HSE06 predicts that a neutral Zr-site vacancy (V_Zr) in Zr2RuGa8 (P4/mmm, no. 123) (44-atom cell) has an electronic DOS in a window of about ±0.4 eV centered on the Fermi energy of 0.298 states/eV per atom.

HSE06 predicts that the (10-10) Hf3Ti2In3 surface (P63/mcm, no. 193) (14.2 Å film) has an electronic DOS in a window of about ±0.2 eV centered on the Fermi energy of 0.892 states/eV per atom.

HSE06 predicts that a (100) film of Mo2CoB2 (about 11 Å thick, with Ni for the outermost Co) has a computed E_gap of 0.00 eV.

r²SCAN+rVV10 gives the (101) Ti3Fe2Ga surface (P4/mmm, no. 123) (8.3 Å film) an electronic DOS in a window of about ±0.2 eV centered on the Fermi energy of 0.607 states/eV per atom.